DFT results

compound; space group; system; method; result
wurtzite BeO; -; -; r²SCAN; "Fröhlich-model mass m* of valence-band holes 2.3 m₀; electron Fröhlich mass 0.61 m₀"
BaCa2MgSi2O8; P-3; Ba 3d5/2 core level; HSE06; core-level binding energy referenced to the VBM 772.90 eV
Bi2TiO5; Pnma; -; r²SCAN; "strongest infrared line wavenumber 172 cm-1; integrated intensity of the strongest infrared absorption band 1630 km/mol; summed IR intensity ΣI_IR 10044 km/mol; frequency of the highest polar LO mode 844 cm-1"
BaGe2O5; Cmce; free carriers (electrons); r²SCAN + SOC; "Seebeck coefficient S at T = 600 K and doping concentration 1e+18 cm⁻³ -443 μV/K; Seebeck coefficient S at T = 600 K and doping concentration 1e+19 cm⁻³ -250 μV/K; Seebeck coefficient S at T = 600 K and doping concentration 1e+20 cm⁻³ -92 μV/K"
MnPS3; C2/m; T = 300 K; r²SCAN+rVV10; "median phonon MFP for thermal transport 53 nm; median group velocity vg of the heat carriers 3.2 km/s; κ-weighted median phonon relaxation time 16 ps"
GaAlO3; R32; -; r²SCAN; "wavenumber of the most intense Raman band 674 cm-1; percentage contribution of the strongest mode to the total integrated Raman intensity 56; Raman efficiency of the strongest peak 26 ×10⁻⁹ per cm per sr; total Raman scattering efficiency S 46 ×10⁻⁹ per cm per sr; average ion-clamped dielectric constant 3.50"
CaMg2F6; C2/m; T = 300 K; r²SCAN; "κL 5.3 W/m·K; κL (isotopically pure) 5.3 W/m·K; lattice thermal conductivity at a crystallite size of 100 nm 4.0 W/m·K; lattice thermal diffusivity αL 2.0 mm²/s; constant-volume heat capacity 2.63 MJ/(m³ K); anharmonic phonon line width in % of frequency (heat-capacity-weighted average) 3.5"
YCuZnAs2; P3m1; electrons; HSE06 + SOC; peak relaxation-time-normalized power factor at room temperature with S at least 100 μV K⁻¹ in absolute value 12 ×10¹⁰ W/(m K² s)